Simulation summary

Q: What does PBEsol on rescaled r2SCAN geometries give for an unsupported nanowire of diameter 0.97 nm with its axis along [110], made of cubic osmium monosilicide (OsSi) (space group #221) (24 atoms per unit cell, composition Os$_{12}$Si$_{12}$, T = 300 K, transport along the wire axis) (remark: not checked against measurements)?
A: The conductance in the ballistic limit is 6.95 G₀, the area-normalized ballistic conductance is 0.735 ×10¹⁵ S/m², the Sharvin conductance per unit area relative to the bulk value is 1.56 and the conductivity ratio σ/σ$_{bulk}$ assuming equal, constant relaxation times is 0.729.

Q: What does RPBE on rescaled r2SCAN geometries give for a free-standing 0.45 nm diameter [110] nanowire of ScAl (space group Pm-3m) (4 atoms per repeat, as Al2Sc2, 300 K, current along the wire) (remark: not checked against measurements; functionals differ widely on its moments; gapped, so only thermal carriers conduct and the value is very unsure)?
A: The conductance in the ballistic limit is 0.0213 G₀, the area-normalized ballistic conductance is 0.0100 ×10¹⁵ S/m², the Sharvin conductance per unit area relative to the bulk value is 0.0258 and the conductivity ratio σ/σ$_{bulk}$ assuming equal, constant relaxation times is 0.0057.

Task: estimate the r2SCAN result for a free-standing 0.82 nm diameter [10-10] nanowire of NbSi2 (space group P6222) (30 atoms per repeat, as Nb10Si20, 300 K, current along the wire) (remark: not checked against measurements; magnetic here, unlike the bulk, perhaps spuriously; its moments gain little, and may vanish with more k-points).
Answer: conductance in the ballistic limit 3.29 G₀, area-normalized ballistic conductance 0.482 ×10¹⁵ S/m², Sharvin conductance per unit area relative to the bulk value 1.40, conductivity ratio σ/σ$_{bulk}$ assuming equal, constant relaxation times 1.74 and percentage of ballistic conductance carried by majority-spin electrons 53 %

Q: What does r2SCAN give for a free-standing 0.42 nm diameter [110] nanowire of TaC (space group Fm-3m) (4 atoms per repeat, as Ta2C2, 300 K, current along the wire) (remark: not checked against measurements; magnetic here, unlike the bulk, perhaps spuriously; gapped, so only thermal carriers conduct and the value is very unsure)?
A: The conductance in the ballistic limit is 0.0247 G₀, the area-normalized ballistic conductance is 0.0136 ×10¹⁵ S/m², the Sharvin conductance per unit area relative to the bulk value is 0.0126 and the conductivity ratio σ/σ$_{bulk}$ assuming equal, constant relaxation times is 0.0028.

Task: estimate the PBEsol on rescaled r2SCAN geometries result for an unsupported nanowire of diameter 0.92 nm with its axis along [100], made of orthorhombic hafnium disilicide (HfSi$_{2}$) (space group #63) (15 atoms per unit cell, composition Hf$_{5}$Si$_{10}$, T = 300 K, transport along the wire axis) (remark: not checked against measurements; partly reconstructed from the ideal cut; its moments gain little, and may vanish with more k-points).
Answer: conductance in the ballistic limit 3.14 G₀, area-normalized ballistic conductance 0.371 ×10¹⁵ S/m², Sharvin conductance per unit area relative to the bulk value 0.989, conductivity ratio σ/σ$_{bulk}$ assuming equal, constant relaxation times 0.503 and percentage of ballistic conductance carried by majority-spin electrons 53 %

Task: estimate the r2SCAN on rescaled PBEsol geometries result for an unsupported nanowire of diameter 0.83 nm with its axis along [111], made of cubic cobalt (Co) (space group #225) (longitudinal transport at 300 K, 31 atoms per period) (remark: not checked against measurements; a lower magnetic state may have been missed).
Answer: ballistic conductance for a Fermi level shift of -0.2 eV 4.02 G₀, ballistic conductance for a Fermi level shift of -0.1 eV 3.22 G₀, ballistic conductance for a Fermi level shift of +0.1 eV 4.96 G₀ and ballistic conductance for a Fermi level shift of +0.2 eV 4.94 G₀

Task: estimate the PBEsol + non-self-consistent spin-orbit coupling on rescaled r2SCAN geometries result for an unsupported nanowire of diameter 0.83 nm with its axis along [100], made of cubic purple plague (AuAl$_{2}$) (space group #225) (18 atoms per unit cell, composition Al$_{12}$Au$_{6}$, T = 300 K, transport along the wire axis) (remark: not checked against measurements).
Answer: conductance in the ballistic limit 3.29 G₀, area-normalized ballistic conductance 0.472 ×10¹⁵ S/m², Sharvin conductance per unit area relative to the bulk value 0.713 and conductivity ratio σ/σ$_{bulk}$ assuming equal, constant relaxation times 0.368

Q: What does PBEsol on rescaled r2SCAN geometries give for an unsupported nanowire of diameter 2.33 nm with its axis along [100], made of cubic nickel monoaluminide (NiAl) (space group #221) (104 atoms per unit cell, composition Al$_{52}$Ni$_{52}$, T = 300 K, transport along the wire axis) (remark: not checked against measurements)?
A: The conductance in the ballistic limit is 42.2 G₀, the area-normalized ballistic conductance is 0.767 ×10¹⁵ S/m², the Sharvin conductance per unit area relative to the bulk value is 0.771 and the conductivity ratio σ/σ$_{bulk}$ assuming equal, constant relaxation times is 0.448.